First-principles data

Crystal, Symmetry, Functional, Remark, Result
Cu2CdPbSTe3, Cm, BEEF-vdW, -, electronic DOS in a window of about ±0.2 eV centered on the Fermi energy 0.353 states/eV per atom
PbSTe, P63mc, r2SCAN+rVV10, doubtful, electronic DOS in a window of about ±0.2 eV centered on the Fermi energy 0.719 states/eV per atom
V2MoRe, F-43m, DFT-PBEsol, -, electronic DOS in a window of about ±0.2 eV centered on the Fermi energy 0.479 states/eV per atom; ⟨vF⟩ 5.765 10⁵ m/s
La2Pd2GaAs, P-6m2, rev-vdW-DF2, -, electronic DOS in a window of about ±0.2 eV centered on the Fermi energy 0.817 states/eV per atom